Simulation summary

A vanadium dopant on a Cr site (site 1 of 2) in C$_{2}$Cr$_{3}$ (Cmcm, #63) (site fraction 1/18) was studied in PET-OMat-S (machine-learned potential), where its ΔE$_{sub}$ equals -0.47 eV.

Ni substituting for Co in W2IrCo (P4/mmm) (1 in 8) was studied in SevenNet-0 (machine-learned potential), where its ΔE$_{sub}$ equals -0.35 eV.

Rh substituting for Ca in Ca2SnO4 (Pbam) (1 in 8) was studied in DFT (r2SCAN) (remark: doubtful: it includes the strain energy of another functional's geometry), where its ΔE$_{sub}$ equals 7.01 eV.

A W dopant on an Al site (next to 8 Al and 4 Ti) in r-Al$_{2}$Ti (site fraction 1/16) was studied in BEEF-vdW (remark: doubtful: it includes the strain energy of another functional's geometry), where its ΔE$_{sub}$ equals 1.02 eV.